First-principles data

Formula & Space group & Method & Formation energy referenced to the Pbam phases of Ta2O5 and Nb2O5 [meV/atom] \\
\hline
TaNb3O10 & Pm & LDA & 0.516 \\